Computed values

chalcopyrite magnesium germanium arsenide
functional: HSE06 with spin-orbit coupling where it matters, averaged at 300 K, over all directions
mean hole mass in HSE06: 0.34 mₑ

MgCdZn2Be4Te8 [P1]
functional: HSE06 with spin-orbit coupling where it matters, averaged at 300 K, over all directions
mean hole mass in HSE06: 0.49 mₑ

AlIn2Mg3P3Se2S [Pmc21]
functional: HSE06 with spin-orbit coupling where it matters, averaged at 300 K, over all directions
mean hole mass in HSE06: 0.55 mₑ

AlIn2Mg3P3Se3 [Pmn21], carriers: holes
functional: HSE06 with spin-orbit coupling where it matters, averaged at 300 K, over all directions
mean hole mass in HSE06: 0.50 mₑ